DFT results

wurtzite beryllium oxide (P6_3mc), P_{Be}, charge state +1 / DFT-PBEsol (remark: from a small supercell, whose images affect the defect strongly) / dNN(P–O): 1.69 Å / phosphorus–oxygen separation for the 2nd to 3rd closest neighbouring oxygen atoms: 1.69 Å / interatomic distance r(P–O) to the 4th closest O atom: 2.23 Å